Simulation summary

With DFT (r2SCAN), we obtain for CaMgRhIn$_{3}$ [No. 51] (remark: metallic, and in good metals electrons carry most of the heat) a B/G ratio of 1.88, a longitudinal wave velocity of 4.10 km s⁻¹, a transverse sound velocity of 2.29 km s⁻¹, an average speed of sound of 2.55 km s⁻¹, a θ$_{D}$ of 270 K and a minimum lattice thermal conductivity of 0.61 W/m-K.